{"compound": "triclinic B₃NO₆", "space_group": "P1", "method": "derived from G0W0 from HSE06", "G₀W₀ quasiparticle gap opening relative to HSE06 [eV]": 2.94}
{"compound": "(NO2)Zr6(SO4)5F15", "space_group": "P1", "system": "start: HSE06", "method": "derived from G0W0 from HSE06", "G₀W₀ quasiparticle gap opening relative to HSE06 [eV]": 3.39}
{"compound": "ZnTe", "space_group": "Im-3", "system": "start: HSE06", "method": "derived from G0W0 from HSE06", "G₀W₀ quasiparticle gap opening relative to HSE06 [eV]": 1.17}
{"compound": "RbKS2", "space_group": "P-62m", "method": "derived from G0W0 from HSE06", "G₀W₀ quasiparticle gap opening relative to HSE06 [eV]": 1.82}
{"compound": "B2S3", "space_group": "C2", "system": "start: HSE06", "method": "derived from G0W0 from HSE06", "G₀W₀ quasiparticle gap opening relative to HSE06 [eV]": 1.61}